Relaxed structures from a DFT study of interstitial C at the C core of the basal 90° Shockley partial in SiC (P63mc)

They can include metastable forms and reference structures, such as a clean host or a free molecule. Learned potentials proposed many of the starting structures, and made any amorphous part.

The defect in the dipole's cell (C449Si448, charge +1, net moment 1 μB), relaxed in r2SCAN:
897
Lattice="19.5304 -20.1947 -1.4829 17.7455 20.1947 1.5496 0 0 12.3107" pbc="T T T"
C 19.089 -17.971 -0.015
Si 20.882 -17.344 -0.006
C 20.973 -15.451 0.009
C 15.683 -15.425 -0.006
Si 17.455 -14.802 0.004
Si 22.764 -14.823 0.018
C 17.496 -12.909 0.02
C 22.809 -12.919 0.034
Si 15.733 -12.278 0.017
Si 21.036 -12.285 0.03
Si 26.382 -12.313 0.049
C 10.428 -10.407 0.023
C 15.737 -10.399 0.03
C 21.051 -10.391 0.042
Si 13.965 -9.782 0.029
Si 19.273 -9.762 0.039
C 8.65 -7.936 0.015
C 13.948 -7.903 0.042
Si 10.424 -7.347 0.037
Si 15.708 -7.271 0.047
C 31.81 -5.321 0.032
Si 6.936 -4.838 0.01
Si 28.18 -4.577 0.037
C 7.007 -2.94 0.004
C 33.729 -2.814 0.005
C 28.17 -2.603 0.002
Si 5.3 -2.247 -0.043
Si 31.961 -2.151 -0.015
Si 7.274 0.265 0.04
C 26.397 -10.397 0.054
Si 24.617 -9.747 0.052
C 19.255 -7.867 0.052
C 24.617 -7.831 0.063
C 29.971 -7.83 0.052
Si 21.027 -7.232 0.06
Si 26.4 -7.178 0.065
C 10.42 -5.489 0.053
C 15.666 -5.392 0.061
C 20.977 -5.341 0.077
C 26.386 -5.258 0.078
Si 12.162 -4.833 0.054
Si 17.414 -4.738 0.071
Si 22.746 -4.693 0.088
C 12.127 -2.951 0.07
C 17.312 -2.846 0.087
C 22.633 -2.799 0.116
Si 10.378 -2.424 0.06
Si 15.529 -2.237 0.085
Si 20.81 -2.188 0.103
Si 26.23 -2.074 0.129
C 15.345 -0.349 0.092
C 20.593 -0.304 0.121
Si 13.541 0.268 0.09
Si 18.792 0.321 0.102
Si 24.053 0.372 0.186
C 25.845 -0.219 0.296
C 29.616 -0.195 1.305
Si 31.404 0.386 1.431
Si 18.232 -17.333 1.526
C 18.32 -15.442 1.541
Si 14.827 -14.776 1.535
C 7.785 -5.468 1.546
C 4.415 -2.871 1.499
C 30.996 -2.761 1.536
Si 2.683 -2.214 1.491
Si 34.659 -2.187 1.539
Si 29.207 -2.051 1.503
C 2.861 -0.317 1.463
C 34.866 -0.293 1.502
Si 4.649 0.301 1.464
Si 36.663 0.332 1.523
C 4.894 2.188 1.482
C 31.579 2.275 1.504
Si 6.723 2.799 1.504
Si 33.351 2.882 1.523
Si 28.163 3.024 1.526
C 6.796 4.692 1.518
C 28.175 4.873 1.542
Si 29.944 5.454 1.542
C 8.628 7.214 1.548
C 12.202 9.768 1.547
Si 10.426 10.433 1.542
C 15.797 12.305 1.535
C 21.101 12.292 1.547
Si 17.58 12.93 1.536
Si 12.239 12.971 1.53
C 17.64 14.823 1.52
C 22.911 14.782 1.538
Si 14.094 15.482 1.512
Si 19.428 15.453 1.522
C 19.545 17.351 1.498
Si 17.797 17.995 1.492
C 23.64 -15.464 1.559
Si 20.101 -14.811 1.55
C 14.853 -12.893 1.553
C 20.147 -12.913 1.565
C 25.479 -12.936 1.586
Si 13.089 -12.271 1.552
Si 18.379 -12.284 1.562
Si 23.704 -12.289 1.578
C 13.087 -10.403 1.565
C 18.389 -10.396 1.575
C 23.722 -10.387 1.588
Si 11.313 -9.801 1.564
Si 16.615 -9.77 1.573
Si 21.941 -9.753 1.585
Si 27.289 -9.748 1.596
C 11.305 -7.936 1.573
C 16.595 -7.881 1.586
C 21.931 -7.851 1.597
C 27.296 -7.821 1.601
Si 7.771 -7.334 1.551
Si 13.061 -7.301 1.582
Si 18.36 -7.248 1.593
Si 23.709 -7.209 1.604
Si 29.079 -7.173 1.59
C 13.032 -5.424 1.599
C 18.308 -5.361 1.609
C 23.671 -5.311 1.621
C 29.092 -5.238 1.578
Si 9.542 -4.867 1.584
Si 14.782 -4.78 1.603
Si 20.067 -4.717 1.619
Si 30.922 -4.662 1.568
Si 25.45 -4.645 1.627
C 9.551 -2.997 1.605
C 14.704 -2.901 1.62
C 19.953 -2.824 1.639
Si 7.849 -2.303 1.556
Si 12.93 -2.325 1.621
Si 18.15 -2.207 1.632
C 12.876 -0.486 1.63
C 7.927 -0.409 1.552
C 17.947 -0.321 1.643
Si 16.14 0.302 1.642
C 10.329 2.015 1.596
C 15.939 2.192 1.616
C 21.253 2.231 1.631
C 26.428 2.394 1.635
Si 12.234 2.669 1.601
Si 17.705 2.834 1.617
Si 22.99 2.88 1.637
C 12.194 4.607 1.579
C 17.612 4.722 1.597
C 22.921 4.766 1.606
Si 8.609 5.285 1.551
Si 13.995 5.298 1.584
Si 19.378 5.366 1.599
Si 24.663 5.437 1.595
C 13.977 7.215 1.569
C 19.337 7.259 1.58
C 24.642 7.309 1.578
C 29.951 7.324 1.56
Si 12.195 7.853 1.56
Si 17.555 7.876 1.574
Si 22.868 7.901 1.58
Si 28.178 7.927 1.563
C 17.548 9.768 1.558
C 22.857 9.776 1.568
Si 15.773 10.402 1.551
Si 21.088 10.402 1.562
Si 26.398 10.39 1.57
Si 22.872 12.897 1.551
C 25.358 -2.746 1.664
Si 23.497 -2.156 1.66
C 23.228 -0.277 1.711
Si 9.713 0.173 1.671
Si 21.432 0.34 1.665
Si 26.624 0.548 1.877
Si 28.829 0.551 2.808
Si 5.282 -2.254 3.048
C 5.423 -0.353 3.023
C 32.229 -0.264 2.985
Si 2.021 0.323 3.012
Si 7.189 0.256 3.022
Si 34.024 0.348 3.036
C 2.212 2.214 3.019
C 29.004 2.398 3.044
Si 4.018 2.837 3.028
Si 30.761 2.945 3.05
C 16.886 17.361 3.035
C 19.086 -17.971 3.068
Si 20.878 -17.342 3.078
C 15.682 -15.425 3.072
C 20.971 -15.449 3.09
Si 17.455 -14.802 3.081
Si 22.761 -14.819 3.1
C 17.495 -12.909 3.097
C 22.808 -12.917 3.113
Si 15.733 -12.277 3.095
Si 21.035 -12.284 3.108
Si 26.381 -12.308 3.13
C 10.427 -10.408 3.099
C 15.736 -10.398 3.108
C 21.051 -10.39 3.12
C 26.396 -10.394 3.133
Si 13.964 -9.781 3.106
Si 19.273 -9.762 3.117
Si 24.617 -9.745 3.13
C 8.649 -7.939 3.091
C 13.947 -7.902 3.118
C 19.256 -7.866 3.13
C 24.617 -7.83 3.141
C 29.971 -7.829 3.129
Si 10.419 -7.341 3.106
Si 15.706 -7.269 3.128
Si 21.027 -7.232 3.138
Si 26.4 -7.178 3.143
C 10.408 -5.482 3.117
C 15.66 -5.388 3.145
C 31.81 -5.32 3.11
Si 6.923 -4.842 3.075
Si 12.141 -4.812 3.136
Si 17.408 -4.735 3.15
Si 28.181 -4.576 3.114
C 6.979 -2.972 3.055
C 33.73 -2.814 3.084
C 28.17 -2.603 3.08
Si 31.962 -2.151 3.063
C 7.581 2.136 3.06
C 13.214 2.143 3.148
C 34.195 2.238 3.061
Si 9.469 2.695 3.138
Si 15.006 2.803 3.142
C 9.497 4.621 3.109
C 14.922 4.693 3.127
C 20.276 4.74 3.141
C 25.544 4.838 3.134
C 30.807 4.819 3.076
Si 11.3 5.275 3.112
Si 16.702 5.346 3.129
Si 5.909 5.35 3.058
Si 22.031 5.386 3.14
Si 27.298 5.472 3.091
C 11.301 7.203 3.099
C 16.664 7.245 3.113
C 21.995 7.273 3.121
C 27.293 7.333 3.1
Si 9.524 7.86 3.089
Si 14.876 7.861 3.104
Si 20.218 7.886 3.117
Si 25.519 7.92 3.114
C 9.534 9.783 3.081
C 14.877 9.762 3.089
C 20.206 9.771 3.101
C 25.511 9.784 3.109
Si 13.101 10.41 3.084
Si 18.435 10.402 3.094
Si 23.738 10.396 3.105
C 13.124 12.322 3.071
C 18.455 12.299 3.078
C 23.743 12.274 3.093
Si 14.916 12.94 3.07
Si 20.229 12.92 3.082
C 14.971 14.837 3.055
C 20.282 14.81 3.067
Si 22.058 15.426 3.073
Si 16.771 15.463 3.056
C 20.978 -5.341 3.154
C 26.386 -5.257 3.156
Si 22.746 -4.693 3.165
C 12.079 -2.918 3.157
C 17.298 -2.842 3.167
C 22.633 -2.799 3.193
Si 10.308 -2.375 3.198
Si 15.506 -2.232 3.164
Si 20.81 -2.187 3.181
Si 26.23 -2.074 3.206
C 15.277 -0.346 3.18
C 20.593 -0.303 3.198
Si 13.419 0.266 3.213
Si 18.792 0.322 3.179
C 18.611 2.214 3.158
C 23.868 2.263 3.182
Si 20.362 2.853 3.164
Si 25.569 2.975 3.171
Si 24.054 0.372 3.264
C 25.846 -0.219 3.373
C 9.757 -0.564 3.487
C 8.221 -0.558 4.282
C 29.616 -0.195 4.383
Si 31.404 0.386 4.509
Si 18.229 -17.331 4.605
C 23.639 -15.46 4.641
C 18.319 -15.441 4.62
Si 14.827 -14.776 4.613
Si 20.098 -14.809 4.629
C 14.853 -12.893 4.63
C 20.146 -12.912 4.644
Si 13.088 -12.27 4.629
Si 18.378 -12.283 4.64
C 13.086 -10.403 4.641
Si 11.312 -9.8 4.638
C 11.302 -7.934 4.644
Si 7.766 -7.342 4.627
C 7.778 -5.484 4.618
Si 30.922 -4.662 4.645
C 4.409 -2.88 4.586
C 30.996 -2.761 4.614
Si 7.865 -2.387 4.572
Si 2.682 -2.214 4.577
Si 34.658 -2.187 4.62
Si 29.207 -2.051 4.58
C 2.854 -0.316 4.563
C 34.863 -0.293 4.585
Si 4.643 0.307 4.559
Si 36.659 0.333 4.61
C 4.887 2.198 4.571
C 31.579 2.275 4.582
Si 6.721 2.81 4.584
Si 33.351 2.882 4.6
Si 28.163 3.024 4.604
C 6.792 4.703 4.603
C 28.175 4.873 4.62
Si 8.608 5.294 4.638
Si 29.944 5.453 4.62
C 8.628 7.221 4.63
C 13.986 7.231 4.647
C 29.951 7.324 4.637
Si 12.198 7.856 4.636
Si 17.555 7.877 4.65
Si 28.178 7.926 4.64
C 12.202 9.77 4.624
C 17.547 9.768 4.634
C 22.856 9.775 4.644
Si 10.427 10.435 4.619
Si 15.772 10.402 4.626
Si 21.087 10.4 4.639
Si 26.398 10.389 4.647
C 15.796 12.305 4.612
C 21.097 12.287 4.624
Si 17.579 12.929 4.614
Si 22.868 12.892 4.629
Si 12.239 12.971 4.607
C 17.637 14.822 4.599
C 22.901 14.77 4.616
Si 14.094 15.482 4.59
Si 19.424 15.45 4.603
C 19.537 17.349 4.585
Si 17.791 17.994 4.575
C 17.972 19.89 4.553
C 25.479 -12.934 4.667
Si 23.704 -12.287 4.657
C 18.388 -10.396 4.653
C 23.722 -10.386 4.666
Si 16.615 -9.769 4.65
Si 21.941 -9.753 4.663
Si 27.289 -9.745 4.674
C 16.596 -7.881 4.663
C 21.931 -7.851 4.675
C 27.296 -7.819 4.679
Si 13.059 -7.298 4.655
Si 18.36 -7.247 4.67
Si 23.71 -7.209 4.682
Si 29.079 -7.172 4.667
C 13.025 -5.421 4.669
C 18.308 -5.36 4.685
C 23.671 -5.311 4.699
C 29.092 -5.238 4.655
Si 9.543 -4.907 4.668
Si 14.764 -4.759 4.679
Si 20.066 -4.716 4.695
Si 25.451 -4.645 4.705
C 9.552 -3.075 4.713
C 14.663 -2.864 4.697
C 19.951 -2.823 4.715
C 25.358 -2.745 4.741
Si 12.878 -2.265 4.705
Si 18.148 -2.205 4.705
Si 23.498 -2.156 4.737
C 17.942 -0.319 4.712
Si 16.131 0.305 4.71
Si 21.433 0.34 4.741
C 10.486 2.094 4.685
C 15.937 2.196 4.684
C 21.253 2.232 4.708
C 26.428 2.394 4.713
Si 12.29 2.764 4.681
Si 17.704 2.836 4.689
Si 22.99 2.881 4.714
C 12.227 4.663 4.658
C 17.612 4.724 4.672
C 22.921 4.766 4.683
Si 14.014 5.324 4.661
Si 19.378 5.366 4.674
Si 24.663 5.437 4.672
C 19.337 7.259 4.657
C 24.642 7.309 4.656
Si 22.868 7.9 4.657
C 12.559 -0.386 4.76
C 23.23 -0.277 4.788
Si 10.673 0.201 4.863
Si 26.624 0.548 4.955
Si 7.466 0.221 5.867
Si 28.828 0.551 5.885
C 5.592 -0.351 6.024
C 19.084 -17.968 6.145
C 15.682 -15.424 6.149
Si 6.931 -4.848 6.147
C 7.002 -2.977 6.122
Si 5.32 -2.249 6.103
Si 31.96 -2.151 6.141
C 32.227 -0.264 6.064
Si 2.03 0.326 6.1
Si 34.02 0.348 6.116
C 7.663 2.119 6.081
C 2.214 2.217 6.103
C 34.193 2.239 6.14
C 29.003 2.398 6.122
Si 4.021 2.842 6.107
Si 30.761 2.945 6.128
Si 5.91 5.352 6.138
C 13.123 12.324 6.149
Si 14.916 12.941 6.148
C 14.971 14.837 6.133
C 20.28 14.807 6.146
Si 16.771 15.463 6.136
C 16.885 17.361 6.119
Si 20.877 -17.338 6.155
C 20.97 -15.446 6.168
Si 17.454 -14.801 6.159
Si 22.76 -14.818 6.177
C 17.495 -12.908 6.175
C 22.807 -12.916 6.192
Si 15.733 -12.277 6.172
Si 21.035 -12.283 6.186
Si 26.383 -12.308 6.208
C 10.428 -10.408 6.176
C 15.735 -10.398 6.185
C 21.051 -10.39 6.198
C 26.397 -10.394 6.211
Si 13.964 -9.781 6.182
Si 19.272 -9.761 6.195
Si 24.618 -9.745 6.208
C 8.649 -7.94 6.171
C 13.946 -7.901 6.191
C 19.256 -7.866 6.207
C 24.617 -7.83 6.219
C 29.971 -7.827 6.207
Si 10.424 -7.354 6.186
Si 15.705 -7.264 6.201
Si 21.028 -7.232 6.215
Si 26.4 -7.177 6.221
C 10.42 -5.503 6.2
C 15.658 -5.38 6.214
C 20.978 -5.341 6.231
C 26.386 -5.257 6.234
C 31.81 -5.32 6.188
Si 12.151 -4.823 6.213
Si 17.407 -4.732 6.224
Si 22.747 -4.693 6.242
Si 28.18 -4.576 6.192
C 12.1 -2.938 6.241
C 17.298 -2.839 6.239
C 33.728 -2.814 6.163
C 28.17 -2.602 6.157
Si 15.508 -2.225 6.233
C 15.285 -0.338 6.243
Si 18.793 0.323 6.25
C 13.252 2.167 6.221
C 18.61 2.215 6.232
Si 9.538 2.699 6.196
Si 15.027 2.818 6.221
Si 20.362 2.854 6.24
Si 25.569 2.975 6.249
C 9.519 4.628 6.185
C 14.936 4.707 6.204
C 20.276 4.741 6.218
C 25.544 4.838 6.212
C 30.807 4.818 6.154
Si 11.316 5.296 6.191
Si 16.711 5.353 6.207
Si 22.031 5.386 6.218
Si 27.298 5.471 6.169
C 11.306 7.217 6.178
C 16.67 7.25 6.192
C 21.995 7.273 6.199
C 27.293 7.333 6.177
Si 9.526 7.867 6.168
Si 14.882 7.87 6.183
Si 20.218 7.886 6.194
Si 25.519 7.92 6.191
C 9.534 9.787 6.16
C 14.879 9.768 6.168
C 20.206 9.77 6.179
C 25.511 9.783 6.187
Si 13.102 10.412 6.161
Si 18.435 10.402 6.172
Si 23.737 10.392 6.182
C 18.453 12.298 6.156
C 23.739 12.267 6.17
Si 20.228 12.918 6.159
Si 22.057 15.42 6.152
C 22.633 -2.799 6.27
Si 10.339 -2.402 6.262
Si 20.81 -2.187 6.256
Si 26.23 -2.074 6.284
C 20.594 -0.303 6.272
Si 13.466 0.276 6.257
Si 24.054 0.372 6.341
C 23.867 2.263 6.26
C 9.927 -0.566 6.518
C 25.846 -0.219 6.451
C 8.347 -0.546 7.241
C 29.614 -0.195 7.461
Si 7.918 -2.371 7.613
Si 2.708 -2.211 7.649
C 2.928 -0.315 7.622
Si 4.758 0.303 7.589
Si 31.402 0.386 7.587
C 4.926 2.192 7.632
Si 6.764 2.786 7.623
C 17.977 19.891 7.64
Si 18.228 -17.33 7.682
C 23.645 -15.467 7.71
C 18.318 -15.44 7.697
Si 14.827 -14.776 7.691
Si 20.098 -14.808 7.706
C 14.854 -12.894 7.708
C 20.145 -12.911 7.722
C 25.481 -12.943 7.74
Si 13.089 -12.271 7.706
Si 18.378 -12.283 7.718
Si 23.706 -12.291 7.733
C 13.088 -10.405 7.719
C 18.388 -10.395 7.73
C 23.724 -10.388 7.743
Si 11.315 -9.806 7.717
Si 16.614 -9.768 7.727
Si 21.941 -9.754 7.74
C 11.307 -7.944 7.723
C 16.594 -7.879 7.738
Si 7.768 -7.34 7.706
Si 13.064 -7.305 7.732
Si 18.359 -7.247 7.746
Si 29.079 -7.172 7.746
C 7.785 -5.475 7.699
C 13.037 -5.432 7.745
C 29.092 -5.238 7.733
Si 9.556 -4.918 7.739
Si 30.922 -4.662 7.723
C 4.443 -2.865 7.657
C 30.994 -2.761 7.692
Si 34.657 -2.187 7.698
Si 29.206 -2.051 7.658
C 34.862 -0.293 7.663
Si 36.657 0.335 7.687
C 31.578 2.275 7.66
Si 33.349 2.882 7.679
Si 28.162 3.024 7.682
C 6.811 4.685 7.668
C 12.241 4.675 7.735
C 28.175 4.873 7.697
Si 8.622 5.293 7.71
Si 14.025 5.334 7.738
Si 24.663 5.437 7.75
Si 29.944 5.453 7.697
C 8.631 7.221 7.706
C 13.991 7.238 7.724
C 19.339 7.261 7.736
C 24.642 7.309 7.734
C 29.951 7.323 7.715
Si 12.203 7.863 7.715
Si 17.558 7.88 7.729
Si 22.868 7.9 7.736
Si 28.178 7.926 7.717
C 12.204 9.775 7.703
C 17.549 9.771 7.714
C 22.856 9.774 7.724
Si 10.427 10.437 7.698
Si 15.773 10.405 7.706
Si 21.087 10.4 7.717
Si 26.397 10.388 7.725
C 15.797 12.307 7.69
C 21.098 12.287 7.702
Si 17.58 12.929 7.692
Si 22.869 12.891 7.705
Si 12.239 12.972 7.686
C 17.639 14.823 7.679
C 22.906 14.768 7.693
Si 14.094 15.482 7.668
Si 19.426 15.451 7.682
C 19.541 17.348 7.67
Si 17.794 17.994 7.658
Si 27.29 -9.746 7.752
C 21.931 -7.851 7.752
C 27.296 -7.819 7.757
Si 23.71 -7.209 7.76
C 18.308 -5.359 7.76
C 23.671 -5.311 7.776
Si 14.774 -4.762 7.755
Si 20.067 -4.716 7.772
Si 25.45 -4.645 7.783
C 9.582 -3.083 7.782
C 14.687 -2.869 7.772
C 19.953 -2.823 7.79
C 25.358 -2.745 7.819
Si 12.916 -2.27 7.773
Si 18.151 -2.205 7.778
Si 23.498 -2.156 7.814
C 12.667 -0.382 7.815
C 17.952 -0.319 7.784
Si 16.15 0.307 7.773
Si 21.432 0.34 7.818
C 10.534 2.085 7.755
C 15.95 2.2 7.763
C 21.252 2.232 7.785
C 26.427 2.394 7.791
Si 12.325 2.778 7.755
Si 17.711 2.839 7.767
Si 22.989 2.881 7.792
C 17.617 4.727 7.751
C 22.921 4.766 7.761
Si 19.382 5.368 7.753
C 23.229 -0.277 7.865
Si 10.84 0.189 7.881
Si 26.624 0.548 8.034
Si 7.539 0.245 8.843
Si 28.828 0.551 8.964
C 5.673 -0.348 9.111
C 32.226 -0.264 9.141
C 19.088 -17.969 9.218
Si 20.882 -17.341 9.225
C 15.682 -15.424 9.227
C 20.973 -15.449 9.242
Si 17.454 -14.801 9.237
Si 15.733 -12.278 9.25
C 8.65 -7.938 9.249
Si 6.951 -4.83 9.229
C 7.054 -2.91 9.212
C 33.727 -2.814 9.24
C 28.169 -2.603 9.235
Si 5.345 -2.236 9.182
Si 31.96 -2.151 9.219
Si 2.053 0.326 9.154
Si 34.019 0.349 9.193
C 7.696 2.116 9.152
C 2.223 2.217 9.169
C 34.192 2.239 9.217
C 29.003 2.398 9.2
Si 4.034 2.835 9.169
Si 30.761 2.945 9.206
C 30.807 4.819 9.232
Si 5.918 5.338 9.207
Si 27.298 5.472 9.247
Si 9.527 7.867 9.244
C 9.535 9.787 9.237
C 14.88 9.77 9.247
Si 13.102 10.413 9.241
C 13.124 12.324 9.227
C 18.457 12.3 9.235
C 23.741 12.27 9.248
Si 14.916 12.941 9.227
Si 20.233 12.921 9.237
C 14.971 14.837 9.211
C 20.29 14.812 9.224
Si 22.069 15.43 9.225
Si 16.771 15.463 9.213
C 16.884 17.361 9.196
Si 22.763 -14.823 9.25
C 17.495 -12.908 9.253
C 22.809 -12.92 9.267
Si 21.036 -12.285 9.263
Si 26.383 -12.312 9.282
C 10.428 -10.408 9.256
C 15.736 -10.399 9.262
C 21.051 -10.391 9.275
C 26.397 -10.397 9.287
Si 13.965 -9.783 9.261
Si 19.273 -9.762 9.272
Si 24.618 -9.746 9.285
C 13.948 -7.904 9.271
C 19.255 -7.866 9.284
C 24.617 -7.831 9.296
C 29.971 -7.829 9.285
Si 10.429 -7.361 9.262
Si 15.706 -7.267 9.279
Si 21.028 -7.232 9.293
Si 26.4 -7.178 9.299
C 10.431 -5.511 9.273
C 15.663 -5.384 9.292
C 20.978 -5.341 9.308
C 26.386 -5.257 9.312
C 31.809 -5.32 9.266
Si 12.17 -4.839 9.287
Si 17.412 -4.735 9.302
Si 22.746 -4.693 9.32
Si 28.18 -4.577 9.27
C 12.144 -2.957 9.311
C 17.31 -2.842 9.316
C 22.633 -2.799 9.347
Si 10.399 -2.445 9.312
Si 15.526 -2.229 9.31
Si 20.811 -2.188 9.334
C 15.33 -0.341 9.315
Si 13.537 0.28 9.318
Si 18.796 0.322 9.327
C 13.268 2.169 9.301
C 18.611 2.214 9.313
C 23.867 2.263 9.338
Si 9.577 2.698 9.261
Si 15.039 2.822 9.3
Si 20.362 2.854 9.319
Si 25.569 2.975 9.327
C 9.531 4.626 9.256
C 14.941 4.711 9.283
C 20.276 4.741 9.298
C 25.543 4.838 9.29
Si 11.323 5.3 9.267
Si 16.714 5.355 9.285
Si 22.031 5.386 9.296
C 11.308 7.219 9.255
C 16.671 7.252 9.27
C 21.995 7.273 9.278
C 27.293 7.334 9.255
Si 14.884 7.872 9.262
Si 20.219 7.887 9.274
Si 25.519 7.919 9.269
C 20.207 9.772 9.259
C 25.511 9.783 9.265
Si 18.436 10.404 9.251
Si 23.738 10.393 9.261
Si 26.23 -2.074 9.362
C 20.595 -0.304 9.35
Si 24.053 0.372 9.419
C 10.181 -0.555 9.458
C 25.845 -0.219 9.529
C 8.822 -0.396 10.003
C 29.614 -0.195 10.539
C 4.44 -2.862 10.723
Si 2.703 -2.21 10.716
Si 29.206 -2.051 10.736
C 2.918 -0.315 10.679
C 34.866 -0.293 10.735
Si 4.739 0.306 10.657
Si 31.402 0.386 10.665
C 4.918 2.187 10.699
C 31.578 2.275 10.738
Si 6.752 2.764 10.703
C 6.81 4.672 10.738
Si 14.093 15.482 10.746
C 19.548 17.351 10.736
Si 17.799 17.995 10.728
C 17.992 19.892 10.703
Si 18.231 -17.332 10.758
C 23.644 -15.47 10.786
C 18.32 -15.441 10.774
Si 14.827 -14.776 10.768
Si 20.1 -14.811 10.783
C 14.853 -12.893 10.786
C 20.147 -12.913 10.799
C 25.482 -12.945 10.815
Si 13.089 -12.271 10.785
Si 18.379 -12.284 10.795
Si 23.706 -12.292 10.809
C 13.087 -10.403 10.797
C 18.389 -10.396 10.808
C 23.724 -10.389 10.82
Si 11.314 -9.803 10.798
Si 16.615 -9.77 10.805
Si 21.941 -9.755 10.818
Si 27.289 -9.748 10.829
C 11.306 -7.938 10.807
C 16.595 -7.882 10.816
C 21.931 -7.852 10.83
C 27.296 -7.821 10.834
Si 7.768 -7.339 10.784
Si 13.065 -7.308 10.813
Si 18.36 -7.248 10.825
Si 23.71 -7.21 10.837
Si 29.079 -7.173 10.823
C 7.787 -5.469 10.781
C 13.041 -5.435 10.827
C 18.31 -5.361 10.839
C 29.092 -5.238 10.811
Si 9.565 -4.933 10.81
Si 14.781 -4.769 10.835
Si 20.068 -4.717 10.85
Si 30.921 -4.662 10.801
C 9.602 -3.102 10.83
C 30.994 -2.761 10.77
Si 7.921 -2.476 10.796
Si 34.659 -2.187 10.772
Si 36.664 0.334 10.755
C 10.546 2.084 10.83
C 15.945 2.196 10.849
Si 12.328 2.786 10.833
Si 17.709 2.838 10.85
Si 33.35 2.882 10.756
Si 28.162 3.024 10.759
C 12.243 4.676 10.812
C 17.615 4.726 10.831
C 22.921 4.766 10.839
C 28.175 4.873 10.775
Si 8.616 5.288 10.778
Si 14.025 5.333 10.817
Si 19.38 5.367 10.833
Si 24.663 5.437 10.828
Si 29.944 5.453 10.775
C 8.63 7.217 10.78
C 13.991 7.236 10.801
C 19.338 7.26 10.815
C 24.642 7.309 10.812
C 29.951 7.324 10.793
Si 12.201 7.859 10.795
Si 17.557 7.879 10.808
Si 22.868 7.9 10.814
Si 28.178 7.926 10.796
C 12.203 9.772 10.782
C 17.549 9.77 10.792
C 22.857 9.775 10.801
Si 10.427 10.436 10.776
Si 15.773 10.403 10.785
Si 21.089 10.403 10.795
Si 26.397 10.388 10.803
C 15.798 12.306 10.769
C 21.104 12.294 10.779
Si 17.581 12.93 10.77
Si 22.876 12.899 10.783
Si 12.239 12.971 10.764
C 17.641 14.824 10.755
C 22.922 14.788 10.77
Si 19.43 15.453 10.756
C 23.671 -5.311 10.854
Si 25.45 -4.645 10.861
C 14.705 -2.878 10.851
C 19.956 -2.824 10.87
C 25.357 -2.746 10.897
Si 12.941 -2.284 10.852
Si 18.156 -2.207 10.859
Si 23.497 -2.156 10.893
C 12.767 -0.395 10.871
C 17.96 -0.321 10.866
C 23.227 -0.277 10.943
Si 11.013 0.207 10.919
Si 16.164 0.305 10.856
Si 21.43 0.34 10.898
C 21.252 2.231 10.864
C 26.427 2.394 10.868
Si 22.989 2.88 10.87
Si 26.623 0.548 11.111
C 8.671 -0.5 11.371
Si 28.828 0.551 12.042
C 9.989 -0.593 12.223
C 5.507 -0.353 12.213
C 32.228 -0.264 12.218
Si 2.041 0.324 12.224
C 2.221 2.213 12.244
Si 4.03 2.831 12.247
Si 34.023 0.348 12.268
C 7.617 2.129 12.26
C 34.195 2.239 12.293
C 29.003 2.398 12.277
Si 9.503 2.693 12.324
Si 30.761 2.945 12.283
C 9.506 4.619 12.324
C 30.807 4.819 12.31
Si 5.916 5.337 12.28
Si 11.307 5.279 12.345
Si 27.298 5.472 12.325
C 11.303 7.205 12.333
C 16.667 7.247 12.348
C 27.293 7.334 12.333
Si 9.525 7.86 12.321
Si 14.878 7.863 12.342
Si 25.519 7.92 12.347
C 9.534 9.783 12.314
C 14.878 9.764 12.327
C 20.207 9.773 12.335
C 25.511 9.784 12.343
Si 13.101 10.41 12.319
Si 18.436 10.404 12.329
Si 23.738 10.395 12.338
C 13.124 12.323 12.305
C 18.458 12.301 12.312
C 23.742 12.273 12.326
Si 14.916 12.941 12.304
Si 20.234 12.922 12.315
C 14.972 14.838 12.288
C 20.291 14.813 12.299
Si 22.069 15.432 12.301
Si 16.772 15.463 12.289
C 16.886 17.361 12.268
C 13.239 2.144 12.386
C 18.61 2.213 12.393
C 23.867 2.263 12.416
Si 15.021 2.811 12.387
Si 20.361 2.853 12.398
Si 25.569 2.975 12.405
C 14.929 4.699 12.362
C 20.276 4.74 12.376
C 25.544 4.838 12.368
Si 16.707 5.349 12.366
Si 22.031 5.386 12.374
C 21.995 7.274 12.355
Si 20.219 7.887 12.351
C 17.985 19.891 13.775
